DFT results

the gas-phase dissociation InH3(AsH3) → InH3 + AsH3; B2GP-PLYP-D3(BJ)//ωB97X-D3(BJ) (remark: not checked against measurements); bond cleavage energy at 0 K: 0.39 eV
removal of OH from gaseous GaCl(OH)2 to leave GaCl(OH); B2GP-PLYP-D3(BJ)//ωB97X-D3(BJ) (remark: not checked against measurements); bond cleavage energy at 0 K: 4.30 eV
gas-phase dissociation TaCl4(NHMe) → TaCl3(NHMe) + Cl; B2GP-PLYP-D3(BJ)//ωB97X-D3(BJ) (remark: not checked against measurements); bond cleavage energy at 0 K: 3.96 eV
splitting of a free WCl3Br2 molecule into neutral WCl3Br and Br fragments; ωB97M-V//ωB97X-D3(BJ) (remark: not checked against measurements); bond cleavage energy at 0 K: 1.89 eV
splitting of a free SiF3(NH2) molecule into neutral SiF2(NH2) and F fragments; CCSD(T)//ωB97X-D3(BJ) (remark: not checked against measurements); bond cleavage energy at 0 K: 7.09 eV
splitting of a free WF(NH2) molecule into neutral W(NH2) and F fragments; r²SCAN-D4//ωB97X-D3(BJ) (remark: not checked against measurements; a ground state's spin is unsure); bond cleavage energy at 0 K: 6.12 eV
splitting of a free SiF2Br2 molecule into neutral SiF2Br and Br fragments; ωB97M-V//ωB97X-D3(BJ) (remark: not checked against measurements); bond cleavage energy at 0 K: 4.08 eV
gas-phase dissociation SiMe(CF3) → Si(CF3) + CH3; r²SCAN-D4//ωB97X-D3(BJ) (remark: not checked against measurements); bond cleavage energy at 0 K: 3.05 eV
the gas-phase dissociation Ge(OH)(hfac) → Ge(OH) + hfac, hfac: hexafluoroacetylacetonato; ωB97M-V//ωB97X-D3(BJ) (remark: not checked against measurements); bond cleavage energy at 0 K: 4.21 eV
the gas-phase dissociation SiF3(OSiMe3) → SiF3 + OSiMe3; r²SCAN-D4//ωB97X-D3(BJ) (remark: not checked against measurements); bond cleavage energy at 0 K: 5.96 eV
gas-phase dissociation Re(O)Me → ReO + CH3; ωB97M-V//ωB97X-D3(BJ) (remark: not checked against measurements; a ground state's spin is unsure; lacks the spin-orbit correction); bond cleavage energy at 0 K: 3.16 eV
the gas-phase dissociation CrO2(OH)2 → CrO2(OH) + OH; CCSD(T)//ωB97X-D3(BJ) (remark: not checked against measurements; some of this molecule's thresholds have a large triples correction; spin-contaminated); bond cleavage energy at 0 K: 3.83 eV